Calculated properties

Formula & Space group & Theory & ΔE$_f$ [eV per atom] \\
\hline
CoPdZrO6 & Pca21 & r²SCAN+U & -1.71 \\
La$_3$Sc$_2$AlO$_9$ & P2$_1$/c & r2SCAN & -3.75 \\